Computed values

Formula; Space group; System; Theory; Remark; Result
M'-LuTaO4; P2/c; Pd substituting for Lu, 1 in 4; HSE06; -; "computed largest energy gap near the Fermi level 1.776 eV; computed highest occupied to lowest unoccupied eigenvalue gap 1.539 eV; total spin moment per cell 1 Bohr magnetons; largest local magnetic moment (spin contribution) 0.642 Bohr magnetons"
(11-20) SrAgIn₂ surface; R-3m, No. 166; 4.7 Å thin film; HSE06; -; N(E) within ~0.2 eV of EF 0.585 states/eV per atom
NbV2; Fd-3m; W substituting for Nb, 1 in 8; r2SCAN; -; energy of substitution -0.16 eV
UNi₂Al₃; Cmmm, No. 65; -; r2SCAN; -; "N(E) within ~0.4 eV of EF 0.645 states/eV per atom; largest local magnetic moment (spin contribution) 2.183 Bohr magnetons"
Cs2V5O13; I4mm; -; PBEsol; doubtful: the moment doesn't fit the electron count, so bands are partly filled on this k-mesh; largest local magnetic moment (spin contribution) 0.348 Bohr magnetons
Ca₃SiO; Pm-3m, No. 221; silicon-site arsenic, site fraction 1/7; PET-OMAD-S (machine-learned potential); -; energy of substitution -1.17 eV
FeSi-type PtAl; -; platinum-site silicon, doped with 12.5% silicon; LDA; -; N(E) within ~0.4 eV of EF 0.267 states/eV per atom
(10-10) NaIrS₂ surface; P-3m1, No. 164; 9.4 Å thin film; r2SCAN; -; specific surface energy 0.93 J/m2
(11-20) Mg₃Pd surface; P6₃/mmc, No. 194; 11.5 Å thin film; HSE06; -; computed bandgap 0.00 eV
Be2Pr2GeO7; P-421m; (100) surface, 3.8 Å film; HSE06; not the ground state; EA 1.62 eV
Al₄NP₃; Cm, No. 8; aluminum-site germanium (site 3 of 4), site fraction 1/16; optB88-vdW; doubtful: it includes the strain energy of another functional's geometry; energy of substitution 2.48 eV
HfPt₃Se₈; C2/m, No. 12; nanosheet, 2-layer-thick film; rVV10; -; valence band maximum below the vacuum level 5.35 eV
Cd₂Pb₂P₃Sb; C2, No. 5; -; PBEsol; -; N(E) within ~0.4 eV of EF 0.117 states/eV per atom
LiLa₂AuO₂Te₂; P-4m2, No. 115; neutral lanthanum-on-gold antisite defect, 32-atom simulation cell, with respect to the elemental phases; HSE06; doubtful: it includes the strain energy of another functional's geometry; energy of formation -0.43 eV
MgY₂ScC; P4/mmm, No. 123; -; TM; -; N(E) within ~0.4 eV of EF 0.918 states/eV per atom
Ca₂PdAu; -; slab model of the (010) surface, film thickness ~9 Å, plane indexed on the ordered lattice; HSE06; -; vacuum work function 2.96 eV
(110) Tl₂RuCl₂Br₄ surface; C2/m, No. 12; 22.6 Å thin film; PBEsol; -; vacuum work function 5.83 eV
Mg₂ZnS₂Se; Cmc2₁, No. 36; -; PET-MAD-S 1.6+D3(BJ) (machine-learned potential); without LO-TO splitting; highest optical phonon frequency at Γ 354 1/cm
ZrPbO₄; I4₁/a, No. 88; -; r2SCAN; -; conduction-band effective mass 0.41 m_0
LiLa₂FeO₆; R-3, No. 148; lanthanum-site hafnium, site fraction 1/8; PBEsol+U; not the ground state; "total spin moment per cell 13 Bohr magnetons; largest local magnetic moment (spin contribution) 3.288 Bohr magnetons"
zirconium diselenide (ZrSe₂); P6₃mc, No. 186; nanosheet, 2-layer-thick film; HSE06+D3; -; cleavage energy 0.24 J/m2
HfZrInAl; P4mm, No. 99; neutral indium-on-aluminum antisite defect, periodic cell with 32 atoms; r2SCAN; -; N(E) within ~0.4 eV of EF 0.615 states/eV per atom
HfPdCuGa; F-43m, No. 216; -; PET-OMAD-S (machine-learned potential); -; min. optical phonon freq. at Γ (imag. as negative) 109.2 1/cm
RhPt₃; Pm-3m, No. 221; platinum-site palladium, doped with 16.7% palladium; rSCAN; -; N(E) within ~0.4 eV of EF 1.555 states/eV per atom